Relaxed structures from a DFT study of Mo on Ta's site at the ⟨100⟩ edge dislocation in Ta (Im-3m)

They can include metastable forms and reference structures, such as a clean host or a free molecule. Learned potentials proposed many of the starting structures, and made any amorphous part.

The defect in the dipole's cell (MoTa407), relaxed in PBEsol with the first 200 atoms held:
408
Lattice="28.0768 0 0 0.112 27.8346 2.3206 0 0 9.2825" pbc="T T T"
Ta 12.309 1.242 2.318
Ta 5.327 1.472 2.318
Ta 8.729 1.502 2.318
Ta 14.313 3.249 2.318
Ta 3.347 3.497 2.319
Ta 10.697 3.538 2.317
Ta 7.019 3.828 2.317
Ta 16.106 5.436 2.319
Ta 19.435 5.353 2.319
Ta 26.097 5.458 2.318
Ta 1.37 5.593 2.318
Ta 12.763 5.572 2.317
Ta 4.778 5.749 2.321
Ta 9.258 5.774 2.313
Ta 17.836 7.697 2.318
Ta 21.106 7.659 2.319
Ta 24.381 7.711 2.319
Ta 14.589 7.81 2.318
Ta 27.636 7.831 2.318
Ta 2.739 8.019 2.319
Ta 11.427 8.005 2.315
Ta 5.71 8.284 2.317
Ta 8.484 8.375 2.315
Ta 19.503 10.005 2.319
Ta 22.727 10.01 2.32
Ta 16.317 10.117 2.317
Ta 25.921 10.127 2.32
Ta 0.963 10.323 2.319
Ta 13.211 10.316 2.317
Ta 4.005 10.595 2.318
Ta 10.188 10.617 2.316
Ta 7.082 10.804 2.316
Ta 14.852 12.637 2.318
Ta 2.404 12.882 2.318
Ta 11.787 12.89 2.317
Ta 5.515 13.109 2.318
Ta 8.672 13.114 2.316
Ta 3.933 15.4 2.317
Ta 10.266 15.406 2.318
Ta 7.101 15.495 2.317
Ta 5.497 17.825 2.317
Ta 8.721 17.83 2.318
Ta 10.388 20.138 2.319
Ta 7.118 20.176 2.318
Ta 5.461 22.47 2.318
Ta 8.789 22.482 2.318
Ta 10.51 24.734 2.319
Ta 7.131 24.783 2.318
Ta 5.442 27.041 2.318
Ta 8.841 27.06 2.318
Ta 3.553 1.359 4.638
Ta 10.469 1.425 4.638
Ta 7.043 1.525 4.638
Ta 1.551 3.376 4.639
Ta 12.562 3.352 4.638
Ta 5.207 3.688 4.639
Ta 8.789 3.801 4.638
Ta 17.769 5.387 4.64
Ta 24.431 5.407 4.639
Ta 14.436 5.5 4.639
Ta 27.765 5.52 4.638
Ta 11.097 5.629 4.637
Ta 3.053 5.663 4.64
Ta 6.778 5.936 4.645
Ta 16.206 7.748 4.639
Ta 19.47 7.666 4.639
Ta 22.744 7.674 4.64
Ta 26.014 7.767 4.639
Ta 1.161 7.909 4.639
Ta 12.992 7.902 4.637
Ta 4.266 8.111 4.638
Ta 9.918 8.076 4.635
Ta 7.119 8.6 4.637
Ta 17.903 10.046 4.639
Ta 21.115 9.994 4.641
Ta 24.33 10.056 4.641
Ta 14.75 10.207 4.638
Ta 27.495 10.216 4.64
Ta 2.487 10.444 4.639
Ta 11.692 10.442 4.636
Ta 5.509 10.768 4.638
Ta 8.679 10.779 4.637
Ta 0.867 12.76 4.639
Ta 13.315 12.758 4.638
Ta 3.943 13.016 4.638
Ta 10.246 13.026 4.637
Ta 7.096 13.143 4.637
Ta 11.829 15.316 4.639
Ta 5.514 15.464 4.637
Ta 8.687 15.472 4.638
Ta 7.109 17.841 4.638
Ta 10.322 17.789 4.639
Ta 5.48 20.161 4.638
Ta 8.754 20.169 4.639
Ta 10.455 22.448 4.638
Ta 7.124 22.491 4.639
Ta 5.441 24.76 4.639
Ta 8.823 24.775 4.639
Ta 10.546 27.007 4.639
Ta 7.143 27.07 4.639
Ta 12.309 1.242 6.959
Ta 5.327 1.472 6.959
Ta 8.729 1.501 6.959
Ta 14.313 3.249 6.96
Ta 3.347 3.497 6.96
Ta 10.697 3.538 6.958
Ta 7.019 3.828 6.959
Ta 16.106 5.436 6.96
Ta 19.435 5.353 6.96
Ta 26.097 5.458 6.959
Ta 1.37 5.593 6.959
Ta 12.763 5.572 6.958
Ta 4.778 5.749 6.962
Ta 9.258 5.774 6.954
Ta 17.836 7.697 6.96
Ta 21.106 7.659 6.961
Ta 24.381 7.711 6.96
Ta 14.589 7.81 6.959
Ta 27.636 7.831 6.959
Ta 2.739 8.019 6.96
Ta 11.427 8.005 6.956
Ta 5.71 8.284 6.958
Ta 8.484 8.375 6.956
Ta 19.503 10.005 6.96
Ta 22.727 10.01 6.962
Ta 16.317 10.117 6.959
Ta 25.921 10.127 6.961
Ta 0.963 10.323 6.96
Ta 13.211 10.316 6.958
Ta 4.005 10.595 6.959
Ta 10.188 10.617 6.957
Ta 7.082 10.804 6.958
Ta 14.852 12.637 6.959
Ta 2.404 12.882 6.959
Ta 11.787 12.89 6.958
Ta 5.515 13.109 6.959
Ta 8.672 13.114 6.957
Ta 3.933 15.4 6.958
Ta 10.266 15.406 6.959
Ta 7.101 15.495 6.958
Ta 5.497 17.825 6.958
Ta 8.721 17.83 6.959
Ta 10.388 20.138 6.96
Ta 7.118 20.176 6.959
Ta 5.461 22.47 6.96
Ta 8.789 22.482 6.959
Ta 10.51 24.734 6.96
Ta 7.131 24.783 6.959
Ta 5.442 27.041 6.959
Ta 8.841 27.06 6.96
Ta 3.553 1.359 9.279
Ta 10.469 1.425 9.279
Ta 7.043 1.525 9.279
Ta 1.551 3.376 9.28
Ta 12.562 3.352 9.279
Ta 5.206 3.688 9.28
Ta 8.789 3.801 9.279
Ta 17.769 5.387 9.281
Ta 24.431 5.407 9.279
Ta 14.436 5.5 9.28
Ta 27.765 5.52 9.279
Ta 11.097 5.629 9.277
Ta 3.053 5.663 9.281
Ta 6.778 5.936 9.285
Ta 16.206 7.748 9.28
Ta 19.47 7.666 9.28
Ta 22.744 7.674 9.281
Ta 26.014 7.767 9.28
Ta 1.161 7.909 9.28
Ta 12.992 7.902 9.277
Ta 4.266 8.111 9.279
Ta 9.918 8.076 9.276
Ta 7.119 8.6 9.277
Ta 17.903 10.046 9.279
Ta 21.115 9.994 9.281
Ta 24.33 10.056 9.282
Ta 14.75 10.207 9.279
Ta 27.495 10.216 9.28
Ta 2.487 10.444 9.28
Ta 11.692 10.442 9.277
Ta 5.509 10.768 9.279
Ta 8.679 10.779 9.277
Ta 0.867 12.76 9.28
Ta 13.315 12.758 9.279
Ta 3.943 13.016 9.279
Ta 10.246 13.026 9.278
Ta 7.096 13.143 9.278
Ta 11.829 15.316 9.28
Ta 5.514 15.464 9.278
Ta 8.687 15.472 9.279
Ta 7.109 17.841 9.278
Ta 10.322 17.789 9.28
Ta 5.48 20.161 9.279
Ta 8.754 20.169 9.28
Ta 10.455 22.448 9.279
Ta 7.125 22.491 9.279
Ta 5.441 24.76 9.28
Ta 8.823 24.775 9.28
Ta 10.546 27.007 9.279
Ta 7.143 27.07 9.279
Ta 19.381 0.772 2.318
Ta 22.785 0.796 2.319
Ta 15.958 0.903 2.319
Ta 26.249 0.965 2.319
Ta 1.745 1.218 2.318
Ta 21.091 3.05 2.319
Ta 17.713 3.098 2.318
Ta 24.464 3.124 2.318
Ta 27.885 3.279 2.318
Ta 22.762 5.367 2.318
Ta 21.128 12.347 2.318
Ta 17.963 12.424 2.318
Ta 24.289 12.445 2.319
Ta 27.399 12.645 2.319
Ta 19.559 14.721 2.317
Ta 22.709 14.751 2.314
Ta 16.433 14.924 2.319
Ta 25.805 14.967 2.316
Ta 0.81 15.195 2.319
Ta 13.368 15.195 2.319
Ta 21.143 17.045 2.309
Ta 18.008 17.173 2.317
Ta 24.191 17.279 2.31
Ta 14.992 17.509 2.323
Ta 27.243 17.515 2.318
Ta 2.297 17.703 2.318
Ta 11.902 17.717 2.32
Ta 19.655 19.346 2.327
Ta 22.456 19.622 2.308
Ta 16.763 19.828 2.329
Ta 25.474 19.831 2.315
Ta 0.589 19.995 2.322
Ta 13.632 20.031 2.323
Ta 3.844 20.119 2.318
Ta 19.082 21.988 2.273
Ta 23.494 22.093 2.317
Ta 26.875 22.243 2.32
Ta 15.47 22.276 2.321
Ta 2.132 22.371 2.319
Ta 12.12 22.403 2.319
Ta 21.245 24.013 2.338
Ta 17.596 24.247 2.312
Ta 24.919 24.358 2.316
Ta 0.357 24.564 2.32
Ta 13.918 24.588 2.321
Ta 3.759 24.712 2.319
Ta 19.504 26.316 2.312
Ta 22.916 26.371 2.316
Ta 15.95 26.562 2.317
Ta 26.511 26.636 2.321
Ta 1.991 26.884 2.317
Ta 12.276 26.921 2.319
Ta 17.681 0.817 4.642
Ta 21.079 0.761 4.641
Ta 24.502 0.862 4.64
Ta 14.174 1.045 4.64
Ta 28.026 1.088 4.639
Ta 19.399 3.056 4.641
Ta 22.779 3.076 4.639
Ta 16.021 3.161 4.64
Ta 26.163 3.193 4.638
Ta 21.098 5.344 4.639
Ta 19.543 12.36 4.64
Ta 22.713 12.377 4.641
Ta 16.398 12.515 4.639
Ta 25.852 12.534 4.64
Ta 21.134 14.696 4.64
Ta 17.985 14.793 4.641
Ta 24.269 14.841 4.64
Ta 14.905 15.071 4.64
Ta 27.343 15.081 4.639
Ta 2.361 15.307 4.638
Ta 19.545 17.049 4.64
Ta 22.694 17.103 4.639
Ta 16.514 17.371 4.641
Ta 25.71 17.405 4.639
Ta 0.716 17.616 4.639
Ta 13.462 17.627 4.64
Ta 3.892 17.775 4.637
Ta 21.063 19.286 4.64
Ta 18.265 19.721 4.641
Ta 23.929 19.734 4.639
Ta 15.223 19.929 4.642
Ta 27.055 19.926 4.639
Ta 2.211 20.059 4.638
Ta 12.017 20.092 4.639
Ta 21.542 21.934 4.636
Ta 17.178 22.207 4.644
Ta 25.181 22.172 4.639
Ta 0.47 22.311 4.64
Ta 13.8 22.341 4.639
Ta 3.797 22.424 4.639
Ta 19.459 24.021 4.64
Ta 23.064 24.181 4.639
Ta 15.706 24.467 4.639
Ta 26.692 24.463 4.639
Ta 2.069 24.645 4.639
Ta 12.207 24.671 4.639
Ta 21.184 26.314 4.639
Ta 17.776 26.393 4.64
Ta 24.699 26.496 4.64
Ta 0.221 26.762 4.638
Ta 14.082 26.768 4.639
Ta 3.729 26.98 4.638
Ta 21.247 24.015 6.941
Ta 19.379 0.767 6.96
Ta 22.784 0.795 6.96
Ta 15.96 0.898 6.96
Ta 26.254 0.973 6.96
Ta 1.745 1.219 6.959
Ta 17.71 3.098 6.959
Ta 21.091 3.05 6.96
Ta 24.464 3.126 6.959
Ta 27.886 3.279 6.96
Ta 22.761 5.366 6.96
Ta 21.128 12.347 6.963
Ta 17.963 12.424 6.961
Ta 24.289 12.445 6.962
Ta 27.399 12.645 6.96
Ta 19.559 14.721 6.964
Ta 22.71 14.752 6.966
Ta 16.433 14.924 6.962
Ta 25.805 14.967 6.963
Ta 0.81 15.194 6.959
Ta 13.368 15.195 6.959
Ta 21.143 17.044 6.971
Ta 18.007 17.172 6.963
Ta 24.191 17.28 6.968
Ta 14.992 17.51 6.958
Ta 27.243 17.515 6.961
Ta 2.297 17.702 6.958
Ta 11.901 17.717 6.959
Ta 19.651 19.343 6.954
Ta 22.453 19.623 6.971
Ta 16.763 19.828 6.956
Ta 25.474 19.832 6.963
Ta 0.589 19.995 6.956
Ta 13.632 20.031 6.958
Ta 3.844 20.118 6.958
Ta 19.091 21.985 7.025
Ta 23.493 22.094 6.961
Ta 26.874 22.244 6.958
Ta 15.47 22.276 6.961
Ta 2.132 22.371 6.96
Ta 12.12 22.403 6.958
Ta 17.598 24.245 6.967
Ta 24.919 24.359 6.96
Ta 0.357 24.564 6.959
Ta 13.918 24.587 6.956
Ta 3.759 24.712 6.959
Ta 19.504 26.316 6.965
Ta 22.916 26.371 6.962
Ta 15.95 26.561 6.962
Ta 26.51 26.636 6.958
Ta 1.991 26.884 6.959
Ta 12.276 26.921 6.957
Ta 17.681 0.816 9.278
Ta 21.079 0.761 9.279
Ta 24.502 0.862 9.281
Ta 14.173 1.045 9.28
Ta 28.026 1.088 9.281
Ta 19.399 3.055 9.279
Ta 22.78 3.076 9.28
Ta 16.021 3.161 9.279
Ta 26.163 3.193 9.281
Ta 21.098 5.343 9.28
Ta 19.543 12.364 9.281
Ta 22.713 12.382 9.282
Ta 16.398 12.514 9.28
Ta 25.851 12.536 9.281
Ta 21.131 14.714 9.281
Ta 17.986 14.797 9.282
Ta 24.267 14.852 9.281
Ta 14.902 15.065 9.281
Ta 27.346 15.077 9.28
Ta 2.361 15.308 9.28
Ta 19.549 17.087 9.282
Ta 22.664 17.158 9.28
Ta 16.504 17.356 9.282
Ta 25.713 17.404 9.28
Ta 0.72 17.616 9.279
Ta 13.461 17.626 9.281
Ta 3.892 17.776 9.278
Ta 20.985 19.492 9.28
Ta 18.209 19.692 9.284
Ta 23.934 19.732 9.28
Ta 15.214 19.925 9.283
Ta 27.069 19.924 9.28
Ta 2.211 20.063 9.28
Ta 12.018 20.092 9.28
Mo 21.854 21.992 9.28
Ta 17.144 22.209 9.283
Ta 25.206 22.163 9.28
Ta 0.467 22.312 9.281
Ta 13.793 22.339 9.281
Ta 3.796 22.425 9.28
Ta 19.56 23.953 9.281
Ta 23.079 24.194 9.28
Ta 15.67 24.477 9.28
Ta 26.698 24.465 9.28
Ta 2.069 24.647 9.28
Ta 12.206 24.67 9.28
Ta 21.187 26.316 9.28
Ta 17.786 26.364 9.28
Ta 24.717 26.508 9.281
Ta 0.218 26.764 9.28
Ta 14.072 26.771 9.279
Ta 3.729 26.98 9.279

The defect in the dipole's cell (MoTa407), relaxed in PBEsol with the first 194 atoms held:
408
Lattice="28.0768 0 0 0.112 27.8346 2.3206 0 0 9.2825" pbc="T T T"
Ta 19.383 0.775 2.318
Ta 22.782 0.793 2.319
Ta 15.951 0.914 2.319
Ta 26.24 0.953 2.319
Ta 17.715 3.101 2.318
Ta 21.093 3.052 2.319
Ta 24.468 3.122 2.318
Ta 14.313 3.249 2.318
Ta 27.883 3.274 2.318
Ta 3.347 3.497 2.319
Ta 10.697 3.538 2.317
Ta 7.019 3.828 2.317
Ta 16.106 5.436 2.319
Ta 19.435 5.353 2.319
Ta 22.764 5.365 2.319
Ta 26.097 5.458 2.318
Ta 1.37 5.593 2.318
Ta 12.763 5.572 2.317
Ta 4.778 5.749 2.321
Ta 9.258 5.774 2.313
Ta 17.836 7.697 2.318
Ta 21.106 7.659 2.319
Ta 24.381 7.711 2.319
Ta 14.589 7.81 2.318
Ta 27.636 7.831 2.318
Ta 2.739 8.019 2.319
Ta 11.427 8.005 2.315
Ta 5.71 8.284 2.317
Ta 8.484 8.375 2.315
Ta 19.503 10.005 2.319
Ta 22.727 10.01 2.32
Ta 16.317 10.117 2.317
Ta 25.921 10.127 2.32
Ta 0.963 10.323 2.319
Ta 13.211 10.316 2.317
Ta 21.123 12.34 2.32
Ta 17.958 12.429 2.319
Ta 24.292 12.435 2.32
Ta 19.552 14.721 2.321
Ta 22.71 14.726 2.319
Ta 21.143 17.031 2.32
Ta 19.74 19.46 2.322
Ta 22.514 19.551 2.32
Ta 18.967 22.061 2.325
Ta 23.446 22.086 2.318
Ta 21.206 24.007 2.319
Ta 19.495 26.333 2.319
Ta 22.897 26.362 2.319
Ta 17.678 0.828 4.639
Ta 21.081 0.765 4.639
Ta 24.498 0.855 4.64
Ta 19.401 3.06 4.639
Ta 22.783 3.075 4.639
Ta 16.023 3.164 4.639
Ta 26.164 3.188 4.639
Ta 1.551 3.376 4.639
Ta 12.562 3.352 4.638
Ta 5.207 3.688 4.639
Ta 8.789 3.801 4.638
Ta 21.1 5.344 4.639
Ta 17.769 5.387 4.64
Ta 24.431 5.407 4.639
Ta 14.436 5.5 4.639
Ta 27.765 5.52 4.638
Ta 11.097 5.629 4.637
Ta 3.053 5.663 4.64
Ta 6.778 5.936 4.645
Ta 16.206 7.748 4.639
Ta 19.47 7.666 4.639
Ta 22.744 7.674 4.64
Ta 26.014 7.767 4.639
Ta 1.161 7.909 4.639
Ta 12.992 7.902 4.637
Ta 4.266 8.111 4.638
Ta 9.918 8.076 4.635
Ta 7.119 8.6 4.637
Ta 17.903 10.046 4.639
Ta 21.115 9.994 4.641
Ta 24.33 10.056 4.641
Ta 14.75 10.207 4.638
Ta 27.495 10.216 4.64
Ta 19.537 12.363 4.64
Ta 22.71 12.371 4.641
Ta 16.396 12.52 4.639
Ta 25.858 12.526 4.64
Ta 21.129 14.691 4.641
Ta 17.979 14.809 4.641
Ta 24.281 14.818 4.64
Ta 19.545 17.056 4.641
Ta 22.715 17.067 4.64
Ta 21.105 19.235 4.641
Ta 21.446 21.899 4.638
Ta 19.435 24.034 4.64
Ta 23.018 24.146 4.639
Ta 21.181 26.31 4.64
Ta 17.755 26.41 4.64
Ta 24.671 26.476 4.64
Ta 19.383 0.775 6.96
Ta 22.782 0.793 6.96
Ta 15.951 0.914 6.96
Ta 26.24 0.953 6.96
Ta 17.715 3.101 6.96
Ta 21.093 3.052 6.96
Ta 24.468 3.122 6.959
Ta 14.313 3.249 6.96
Ta 27.883 3.274 6.959
Ta 3.347 3.497 6.96
Ta 10.697 3.538 6.958
Ta 7.019 3.828 6.959
Ta 16.106 5.436 6.96
Ta 19.435 5.353 6.96
Ta 22.764 5.365 6.96
Ta 26.097 5.458 6.959
Ta 1.37 5.593 6.959
Ta 12.763 5.572 6.958
Ta 4.778 5.749 6.962
Ta 9.258 5.774 6.954
Ta 17.836 7.697 6.96
Ta 21.106 7.659 6.961
Ta 24.381 7.711 6.96
Ta 14.589 7.81 6.959
Ta 27.636 7.831 6.959
Ta 2.739 8.019 6.96
Ta 11.427 8.005 6.956
Ta 5.71 8.284 6.958
Ta 8.484 8.375 6.956
Ta 19.503 10.005 6.96
Ta 22.727 10.01 6.962
Ta 16.317 10.117 6.959
Ta 25.921 10.127 6.961
Ta 0.963 10.323 6.96
Ta 13.211 10.316 6.958
Ta 21.123 12.34 6.962
Ta 17.958 12.429 6.96
Ta 24.292 12.435 6.961
Ta 19.552 14.721 6.962
Ta 22.71 14.726 6.961
Ta 21.143 17.031 6.961
Ta 19.741 19.461 6.963
Ta 22.515 19.551 6.961
Ta 18.966 22.062 6.966
Ta 23.446 22.086 6.959
Ta 21.206 24.007 6.961
Ta 19.495 26.333 6.96
Ta 22.897 26.362 6.96
Ta 17.678 0.828 9.28
Ta 21.081 0.765 9.28
Ta 24.498 0.855 9.281
Ta 19.401 3.06 9.28
Ta 22.783 3.075 9.28
Ta 16.023 3.164 9.28
Ta 26.164 3.188 9.28
Ta 1.551 3.376 9.28
Ta 12.562 3.352 9.279
Ta 5.206 3.688 9.28
Ta 8.789 3.801 9.279
Ta 21.1 5.343 9.28
Ta 17.769 5.387 9.281
Ta 24.431 5.407 9.279
Ta 14.436 5.5 9.28
Ta 27.765 5.52 9.279
Ta 11.097 5.629 9.277
Ta 3.053 5.663 9.281
Ta 6.778 5.936 9.285
Ta 16.206 7.748 9.28
Ta 19.47 7.666 9.28
Ta 22.744 7.674 9.281
Ta 26.014 7.767 9.28
Ta 1.161 7.909 9.28
Ta 12.992 7.902 9.277
Ta 4.266 8.111 9.279
Ta 9.918 8.076 9.276
Ta 7.119 8.6 9.277
Ta 17.903 10.046 9.279
Ta 21.115 9.994 9.281
Ta 24.33 10.056 9.282
Ta 14.75 10.207 9.279
Ta 27.495 10.216 9.28
Ta 19.537 12.363 9.281
Ta 22.71 12.371 9.282
Ta 16.395 12.52 9.279
Ta 25.858 12.526 9.28
Ta 21.129 14.691 9.282
Ta 17.979 14.809 9.282
Ta 24.282 14.818 9.281
Ta 19.545 17.056 9.282
Ta 22.715 17.067 9.281
Ta 21.105 19.235 9.282
Ta 21.447 21.899 9.277
Ta 19.435 24.034 9.281
Ta 23.018 24.146 9.28
Ta 21.181 26.31 9.28
Ta 17.755 26.41 9.281
Ta 24.671 26.476 9.281
Ta 1.74 1.214 2.318
Ta 12.309 1.242 2.318
Ta 5.328 1.471 2.319
Ta 8.729 1.5 2.319
Ta 4.004 10.596 2.318
Ta 10.188 10.617 2.316
Ta 7.081 10.803 2.317
Ta 14.851 12.638 2.318
Ta 27.404 12.642 2.319
Ta 2.404 12.884 2.318
Ta 11.786 12.893 2.317
Ta 5.514 13.106 2.317
Ta 8.673 13.11 2.316
Ta 16.436 14.945 2.319
Ta 25.822 14.953 2.319
Ta 0.823 15.196 2.319
Ta 13.37 15.201 2.318
Ta 3.936 15.403 2.317
Ta 10.263 15.41 2.317
Ta 7.101 15.494 2.317
Ta 18.035 17.218 2.32
Ta 24.22 17.239 2.319
Ta 15.01 17.52 2.32
Ta 27.265 17.512 2.319
Ta 2.308 17.712 2.318
Ta 11.902 17.723 2.319
Ta 5.495 17.829 2.316
Ta 8.723 17.834 2.317
Ta 16.796 19.83 2.322
Ta 25.487 19.816 2.319
Ta 0.594 20.003 2.319
Ta 13.631 20.024 2.319
Ta 3.861 20.125 2.318
Ta 10.372 20.138 2.317
Ta 7.118 20.174 2.317
Ta 26.859 22.241 2.319
Ta 15.456 22.262 2.32
Ta 2.136 22.372 2.32
Ta 12.109 22.394 2.318
Ta 5.46 22.466 2.319
Ta 8.789 22.477 2.317
Ta 17.525 24.297 2.319
Ta 24.879 24.337 2.318
Ta 0.346 24.558 2.319
Ta 13.907 24.584 2.318
Ta 3.762 24.71 2.319
Ta 10.504 24.731 2.319
Ta 7.132 24.786 2.318
Ta 15.912 26.591 2.319
Ta 26.487 26.618 2.319
Ta 1.986 26.878 2.318
Ta 12.272 26.918 2.318
Ta 5.441 27.044 2.318
Ta 8.842 27.063 2.319
Ta 14.16 1.057 4.639
Ta 28.018 1.077 4.639
Ta 3.552 1.358 4.639
Ta 10.47 1.425 4.638
Ta 7.043 1.523 4.638
Ta 2.487 10.445 4.64
Ta 11.692 10.443 4.637
Ta 5.509 10.77 4.639
Ta 8.679 10.78 4.638
Ta 0.868 12.761 4.639
Ta 13.314 12.759 4.639
Ta 3.943 13.018 4.639
Ta 10.246 13.028 4.637
Ta 7.096 13.147 4.636
Ta 14.907 15.078 4.639
Ta 27.36 15.076 4.639
Ta 2.37 15.312 4.64
Ta 11.825 15.32 4.64
Ta 5.513 15.463 4.64
Ta 8.688 15.471 4.641
Ta 16.531 17.393 4.641
Ta 25.737 17.39 4.639
Ta 0.732 17.621 4.639
Ta 13.471 17.63 4.64
Ta 3.902 17.784 4.641
Ta 7.108 17.823 4.617
Ta 10.313 17.794 4.642
Ta 23.958 19.724 4.639
Ta 18.306 19.76 4.642
Ta 15.233 19.934 4.641
Ta 27.062 19.925 4.639
Ta 2.216 20.067 4.636
Ta 12.013 20.085 4.635
Ta 17.126 22.207 4.641
Ta 25.172 22.172 4.638
Ta 0.465 22.312 4.641
Ta 13.783 22.332 4.639
Ta 3.804 22.421 4.644
Ta 10.445 22.441 4.641
Ta 7.126 22.507 4.618
Ta 15.659 24.482 4.639
Ta 26.676 24.458 4.638
Ta 2.066 24.642 4.641
Ta 12.196 24.666 4.64
Ta 5.44 24.759 4.645
Ta 8.825 24.774 4.644
Ta 0.211 26.754 4.639
Ta 14.06 26.775 4.639
Ta 3.727 26.977 4.639
Ta 10.546 27.005 4.64
Ta 7.143 27.066 4.638
Ta 5.51 20.158 4.677
Ta 8.724 20.166 4.677
Ta 1.74 1.215 6.959
Ta 12.309 1.242 6.959
Ta 5.328 1.471 6.958
Ta 8.729 1.5 6.958
Ta 4.004 10.596 6.959
Ta 10.188 10.618 6.957
Ta 7.081 10.805 6.958
Ta 14.851 12.638 6.959
Ta 27.404 12.641 6.96
Ta 2.405 12.884 6.959
Ta 11.785 12.893 6.958
Ta 5.515 13.113 6.959
Ta 8.671 13.118 6.957
Ta 16.437 14.945 6.961
Ta 25.821 14.953 6.96
Ta 0.823 15.196 6.96
Ta 13.371 15.201 6.96
Ta 3.94 15.41 6.958
Ta 10.259 15.418 6.959
Ta 7.101 15.505 6.958
Ta 18.036 17.218 6.961
Ta 24.22 17.239 6.96
Ta 15.014 17.519 6.961
Ta 27.26 17.511 6.96
Ta 2.304 17.707 6.959
Ta 11.906 17.717 6.96
Ta 5.523 17.865 6.958
Ta 8.693 17.872 6.958
Ta 16.796 19.83 6.963
Ta 25.487 19.816 6.96
Ta 0.589 20.004 6.96
Ta 13.635 20.025 6.96
Ta 3.82 20.121 6.96
Ta 10.411 20.135 6.958
Mo 7.118 20.17 6.959
Ta 26.854 22.241 6.96
Ta 15.461 22.263 6.961
Ta 2.131 22.377 6.961
Ta 5.495 22.425 6.959
Ta 8.756 22.438 6.959
Ta 12.115 22.399 6.959
Ta 17.525 24.298 6.96
Ta 24.878 24.337 6.959
Ta 0.344 24.558 6.96
Ta 13.908 24.584 6.959
Ta 3.766 24.701 6.96
Ta 10.5 24.723 6.96
Ta 7.133 24.772 6.959
Ta 15.914 26.592 6.96
Ta 26.485 26.619 6.96
Ta 1.987 26.878 6.959
Ta 12.271 26.918 6.959
Ta 5.442 27.036 6.959
Ta 8.84 27.055 6.96
Ta 5.509 20.158 9.24
Ta 8.724 20.167 9.24
Ta 14.161 1.058 9.28
Ta 28.017 1.078 9.281
Ta 3.553 1.358 9.28
Ta 10.47 1.424 9.279
Ta 7.043 1.526 9.28
Ta 2.487 10.445 9.281
Ta 11.693 10.442 9.277
Ta 5.509 10.77 9.279
Ta 8.679 10.78 9.277
Ta 0.868 12.761 9.28
Ta 13.314 12.76 9.279
Ta 3.942 13.018 9.28
Ta 10.246 13.028 9.278
Ta 7.096 13.147 9.279
Ta 14.907 15.078 9.28
Ta 27.36 15.076 9.281
Ta 2.37 15.313 9.278
Ta 11.825 15.32 9.279
Ta 5.513 15.463 9.275
Ta 8.688 15.471 9.276
Ta 16.532 17.393 9.283
Ta 25.738 17.39 9.281
Ta 0.732 17.621 9.28
Ta 13.472 17.63 9.28
Ta 3.902 17.784 9.275
Ta 7.108 17.823 9.298
Ta 10.314 17.794 9.276
Ta 23.958 19.724 9.281
Ta 18.306 19.759 9.284
Ta 15.233 19.934 9.283
Ta 27.062 19.926 9.282
Ta 2.215 20.067 9.284
Ta 12.013 20.085 9.282
Ta 17.127 22.207 9.283
Ta 25.172 22.172 9.281
Ta 0.464 22.312 9.281
Ta 13.783 22.332 9.28
Ta 3.804 22.42 9.277
Ta 10.445 22.442 9.275
Ta 7.125 22.508 9.299
Ta 15.659 24.482 9.281
Ta 26.676 24.458 9.281
Ta 2.067 24.642 9.28
Ta 12.196 24.666 9.279
Ta 5.44 24.759 9.275
Ta 8.825 24.775 9.275
Ta 0.211 26.754 9.279
Ta 14.06 26.775 9.279
Ta 3.727 26.977 9.279
Ta 10.546 27.005 9.279
Ta 7.143 27.066 9.281
